First-principles data

N2H4 adsorbed on Ru(0001) precovered with 1.3 hfac per nm², 1.59 nm² cell, hfac: hexafluoroacetylacetonate by rev-vdW-DF2 (remark: this method missed its lab check on clean surfaces; the clean surface's cell may differ in width) -> adsorption energy relative to that on the clean surface (positive = destabilized) -0.76 eV
fluorinated ($\bar{1}$11) facet of m-HfO$_{2}$ carrying 18.3 F per nm², one impact of a neutral 5 eV O atom, incident along the normal, on a line that passes 1.14 Å from F 1.0 Å above the top and 1.30 Å from Hf 0.5 Å below the top, slab at 0 K by RPBE molecular dynamics (remark: not checked against measurements; the slab relaxed to another structure in this functional; one trajectory, not a mean) -> max. O depth relative to the highest host atom (positive below, negative above) 0.01 angstrom, maximum recoil energy of any slab atom 0.92 eV